{"compound": "S at the Σ11 (332)[1-10] symmetric tilt grain boundary in fcc Cu", "system": "substituting on the most compressed Cu site, one solute atom per 1.20 nm²", "method": "r²SCAN", "remark": "this method missed its lab check", "energy change on moving the solute from a substitutional site in bulk Cu to the segregation site [eV]": 0.01}